When SiMe4 adsorbed on α-quartz SiO2(0001) with 9.7 geminal silanols per nm² (coverage 0.70 per nm², intact) is calculated with r²SCAN+rVV10, the net atoms-in-molecules (Bader) charge on the adsorbate is 0.01 e and the vacuum energy level shift on adsorption is -0.08 eV.
When CH2NH2 adsorbed on the W(110) surface is calculated with rev-vdW-DF2, the net QTAIM charge on the adsorbate is -0.42 e, the work function change upon adsorption at one adsorbate per 1.14 nm² is -0.79 eV and the upper end of the adsorbate's harmonic vibrational spectrum is 3395 cm-1.
We ran rev-vdW-DF2 on NH3 adsorbed on Rh(111) precovered with 4.0 Cl per nm² (1.01 nm² cell) and found that its net QTAIM charge on the adsorbate is 0.20 e, its ΔΦ_ads is -0.60 eV and its upper end of the adsorbate's harmonic vibrational spectrum is 3445 cm-1.
When CH2CHCH(CH2)O adsorbed on the Mo(110) surface is calculated with rev-vdW-DF2, the net QTAIM charge on the adsorbate is -1.61 e, the work function change upon adsorption at one adsorbate per 1.12 nm² is -0.66 eV and the upper end of the adsorbate's harmonic vibrational spectrum is 2972 cm-1.
When methanol on clean Pt(111) (coverage 0.94 per nm², intact) is calculated with r²SCAN+rVV10, the net atoms-in-molecules (Bader) charge on the adsorbate is 0.11 e and the change in work function on adsorption (ΔΦ) is -0.83 eV.
We ran r²SCAN+rVV10 on SiHMe3 adsorbed on Ru(0001), with a quarter layer of O in hcp hollows (2×2) (coverage 0.99 per nm², intact) (remark: at best metastable, as a reacted form is lower in r2SCAN+rVV10) and found that its net atoms-in-molecules (Bader) charge on the adsorbate is 0.15 e and its change in work function on adsorption (ΔΦ) is -1.02 eV.
We ran rev-vdW-DF2 on Cu(vtms) adsorbed on Al-terminated θ-CuAl2(001) (vtms: vinyltrimethylsilane, SiC5H12) and found that its net QTAIM charge on the adsorbate is -0.74 e, its work function change upon adsorption at one adsorbate per 1.46 nm² is -0.25 eV and its upper end of the adsorbate's harmonic vibrational spectrum is 3091 cm-1.
We ran rev-vdW-DF2 on CO adsorbed on Al/Ni-terminated NiAl(110) precovered with 8.5 CO per nm² (0.94 nm² cell) and found that its net QTAIM charge on the adsorbate is -0.35 e, its ΔΦ_ads is 0.01 eV and its upper end of the adsorbate's harmonic vibrational spectrum is 2010 cm-1.
When Mo/N-terminated β-Mo2N(001) with adsorbed MoO(NH3)(OH) is calculated with rev-vdW-DF2, the net QTAIM charge on the adsorbate is -0.53 e, the work function change upon adsorption at one adsorbate per 1.08 nm² is -1.22 eV and the upper end of the adsorbate's harmonic vibrational spectrum is 3614 cm-1.
We ran rev-vdW-DF2 on H adsorbed on the Si-terminated (112) surface of tetragonal MoSi2 with 8.1 preadsorbed Cl atoms per nm² (1.24 nm² cell) (remark: the surface itself rearranges; the layer has a lower arrangement that the search missed; may include a further rebuilding of the surface) and found that its net QTAIM charge on the adsorbate is -0.35 e, its ΔΦ_ads is -0.04 eV and its upper end of the adsorbate's harmonic vibrational spectrum is 1724 cm-1.
When Ir(CH3C(O)CHC(CH2)O)(acac) adsorbed on Al/Ir-terminated IrAl(110) (acac: acetylacetonate) is calculated with rev-vdW-DF2, the net QTAIM charge on the adsorbate is -1.54 e, the work function change upon adsorption at one adsorbate per 1.79 nm² is -1.23 eV and the upper end of the adsorbate's harmonic vibrational spectrum is 3118 cm-1.
We ran r²SCAN+rVV10 on BF3 adsorbed on bare rutile TiO2(110) (coverage 0.87 per nm², intact) (remark: at best metastable, as a reacted form is lower in r2SCAN+rVV10) and found that its net atoms-in-molecules (Bader) charge on the adsorbate is 0.02 e and its vacuum energy level shift on adsorption is 0.44 eV.
We ran r²SCAN+rVV10 on the WCl6/NiSi(010) adsorption system, bare substrate, Pnma axes with b < a and b < c (coverage 0.89 per nm², intact) (remark: the thin slab distorts; the surface is metastable, as it has a lower form; at best metastable, as a reacted form is lower in r2SCAN+rVV10) and found that its net atoms-in-molecules (Bader) charge on the adsorbate is -1.81 e, its change in work function on adsorption (ΔΦ) is 0.68 eV and its absolute net spin population of the adsorbate from Hirshfeld analysis is 0.96 μB.
We ran rev-vdW-DF2 on CH2CNHCH2 on Co/Si-terminated CoSi(100) and found that its net QTAIM charge on the adsorbate is -1.12 e, its work function change upon adsorption at one adsorbate per 1.17 nm² is -0.75 eV and its upper end of the adsorbate's harmonic vibrational spectrum is 3355 cm-1.
When I_ads on C54-TiSi2(111) with Si termination and a preadsorbed Si areal density of 8.8 nm⁻² (1.36 nm² cell) is calculated with rev-vdW-DF2, the net QTAIM charge on the adsorbate is -0.41 e, the ΔΦ_ads is 0.01 eV and the upper end of the adsorbate's harmonic vibrational spectrum is 134 cm-1.
When HCl adsorbed on TiN(111) with a full monolayer of NH at the next N lattice sites (coverage 1.08 per nm², intact) is calculated with r²SCAN+rVV10 (remark: an idealized termination; at best metastable, as a reacted form is lower in r2SCAN+rVV10), the net atoms-in-molecules (Bader) charge on the adsorbate is -0.05 e and the change in work function on adsorption (ΔΦ) is 0.64 eV.
We ran rev-vdW-DF2 on CH2N(CH2)CHC(CH2)O adsorbed on Cu(111) and found that its net QTAIM charge on the adsorbate is -0.74 e, its work function change upon adsorption at one adsorbate per 0.9 nm² is -0.69 eV and its upper end of the adsorbate's harmonic vibrational spectrum is 3131 cm-1.
When Al(CH3CH(CH2)CH3)I adsorbed on Al-terminated γ-TiAl(110) is calculated with rev-vdW-DF2 (remark: some starts fell apart, so it may be short-lived), the net QTAIM charge on the adsorbate is -0.58 e, the work function change upon adsorption at one adsorbate per 1.37 nm² is 0.15 eV and the upper end of the adsorbate's harmonic vibrational spectrum is 2992 cm-1.
We ran r²SCAN+rVV10 on HfCp2Cl2 adsorbed on bare θ-TaN(0001), ending in Ta (coverage 1.12 per nm², intact) (remark: partly dissociated, with a bond stretched by over 18%; the surface is metastable, as it has a lower form; at best metastable, as a reacted form is lower in r2SCAN+rVV10) and found that its net atoms-in-molecules (Bader) charge on the adsorbate is -1.70 e and its change in work function on adsorption (ΔΦ) is -1.37 eV.
When atomic I adsorbed on Si-terminated PtSi(011) (axes b < a < c) precovered with 6.3 Cl per nm² (1.58 nm² cell) is calculated with rev-vdW-DF2 (remark: the surface itself rearranges), the net QTAIM charge on the adsorbate is -0.14 e, the ΔΦ_ads is -0.12 eV and the upper end of the adsorbate's harmonic vibrational spectrum is 119 cm-1.
When HCOOH precursor or reactant on an unpassivated monoclinic HfO2(-111) surface (coverage 0.76 per nm², intact) is calculated with r²SCAN+rVV10 (remark: at best metastable, as a reacted form is lower in r2SCAN+rVV10), the net atoms-in-molecules (Bader) charge on the adsorbate is -0.14 e and the vacuum energy level shift on adsorption is -0.23 eV.
When OSiO surface species on an Al3Ti(110) slab with aluminum termination is calculated with rev-vdW-DF2 (remark: the surface itself rearranges), the net QTAIM charge on the adsorbate is -2.61 e, the work function change upon adsorption at one adsorbate per 1.4 nm² is -0.12 eV and the upper end of the adsorbate's harmonic vibrational spectrum is 660 cm-1.
We ran r²SCAN+rVV10 on the HBr/α-Al2O3(0001) adsorption system, fluorinated surface with 15.3 bridging fluorine atoms/nm² (coverage 0.73 per nm², intact) and found that its net atoms-in-molecules (Bader) charge on the adsorbate is 0.01 e and its vacuum energy level shift on adsorption is 0.23 eV.
We ran r²SCAN+rVV10 on H2S adsorbed on Si0.5Ge0.5(100)-(2×1), with one Cl on each dimer atom (coverage 0.82 per nm², intact) (remark: one random arrangement of the alloy) and found that its net atoms-in-molecules (Bader) charge on the adsorbate is 0.01 e and its vacuum energy level shift on adsorption is 0.13 eV.